Calculated properties

Formula; Case; Method; Remark; Oxygen 1s core-level binding energy minus its mean value in the film without defects [eV]
amorphous InGaZnO4 (a-InGaZnO4); O atom (neighbours Ga at 1.90 Å (which has 5 O), Ga at 1.91 Å (5 O), In at 2.16 Å (6 O), In at 2.26 Å (6 O)), defect-free quenched configuration #8; r²SCAN ΔSCF; "not checked against measurements; a learned potential made the glass"; 0.03